Calculated properties

crystal & space group & case & theory & calculated band gap [eV] \\
\hline
IrRhZnSi & F$\bar{4}$3m & - & HSEsol & 0.00 \\
Rb2UO4 & I4/mmm & (100) surface, 6.5 Å film & HSE & 2.02 \\
W2SeTe3 & P21/m & - & HSE & 1.25 \\
BeCdSe$_{2}$ & Pmc2$_{1}$ & (010) surface, 13.9 Å film & HSE & 2.66 \\